Calculated properties

With r²SCAN+rVV10, we obtain for rhodium-site ruthenium (next to 10 Co and 2 Rh) in Rh<sub>3</sub>Co<sub>7</sub> (Cm) (1 of 9 replaced) a density of states within about 0.4 eV of the Fermi energy of 0.860 states/eV per atom, a spin polarization near the Fermi level of -52.59 %, a total magnetic moment per cell of 46.25 μ_B and a max. atomic spin moment m<sub>s</sub> of 2.064 μ_B.

With r²SCAN, we obtain for the (001) surface of HfTaGe (P4/nmm) (22.2 Å thick film) a surface formation energy of 2.24 J m-2.